Task: estimate the HSE06 result for Ga3In2P4As [Cm, No. 8] (under 4 GPa).
Answer: distance from Ga to its farthest first-shell neighbor 2.412 Å and dilatation ΔV/V -4.617 %

Task: estimate the rev-vdW-DF2 result for Ga2NiS4 [C2/m, No. 12] (-1.5% (001) biaxial strain).
Answer: distance from Ga to its farthest first-shell neighbor 2.327 Å and strain perpendicular to the (001) plane 0.857 %

Q: What does r2SCAN give for GaAlHgNi3 [Pmmm, No. 47] (+0.5% (001) biaxial strain)?
A: The distance from Ga to its farthest first-shell neighbor is 2.513 Å and the strain perpendicular to the (001) plane is -0.616 %.

Task: estimate the r2SCAN result for AlGaTl3Sb5 [Imm2, No. 44].
Answer: distance from Ga to its farthest first-shell neighbor 2.707 Å

Q: What does r2SCAN give for GaAl3Ir2Zr2 [Cm, No. 8] (+1% (010) biaxial strain)?
A: The distance from Ga to its farthest first-shell neighbor is 3.191 Å and the strain perpendicular to the (010) plane is -0.965 %.

Q: What does r2SCAN give for In3Ga4SbAs6 [Cm] (+2% biaxial strain in the (001) plane)?
A: The distance from Ga to its farthest first-shell neighbor is 2.650 Å and the strain perpendicular to the (001) plane is -1.028 %.

Q: What does r2SCAN give for Ga3Pt5 [Pbam, No. 55]?
A: The distance from Ga to its farthest first-shell neighbor is 3.098 Å.

Q: What does r2SCAN give for Al2GaInP2SbAs [Cm, No. 8] (-1% (010) biaxial strain)?
A: The distance from Ga to its farthest first-shell neighbor is 2.568 Å and the strain perpendicular to the (010) plane is 0.640 %.

Task: estimate the HSE06 result for Ga3Al5N8 [C222, No. 21] (uniaxial strain ε = -0.75% along [100]).
Answer: distance from Ga to its farthest first-shell neighbor 2.113 Å and average lateral strain 0.159 %

Q: What does r2SCAN give for GaIn2Zn2Ge [P1, No. 1] (-0.8% (001) biaxial strain)?
A: The distance from Ga to its farthest first-shell neighbor is 2.736 Å and the strain perpendicular to the (001) plane is 0.550 %.

Q: What does HSE06 give for TaGaSrO5 [C2/c, No. 15] (uniaxial strain ε = +1.5% along [010])?
A: The distance from Ga to its farthest first-shell neighbor is 1.851 Å and the average lateral strain is -0.451 %.

Q: What does r2SCAN give for Ga6Ta5 [Cmmm, No. 65] (under 10 GPa)?
A: The distance from Ga to its farthest first-shell neighbor is 2.868 Å and the dilatation ΔV/V is -5.162 %.